crystal & symmetry & functional & remark & result \\
\hline
Mg7ZnSn4 & P-43m & PBEsol & - & mean density of states in a window of roughly ±0.4 eV centred on E$_{F}$ 0.163 states/eV per atom; Hill shear modulus 22.26 GPa; Young's modulus (Voigt–Reuss–Hill average) 57.25 GPa; C11 71.67 GPa; C12 31.01 GPa; C44 23.65 GPa \\
CaZn$_{3}$Ge & I4mm, No. 107 & r2SCAN & doubtful: it relaxed to a cell whose proportions differ from the given one's by over 8% & ΔH$_{f}$ -0.38 eV/atom \\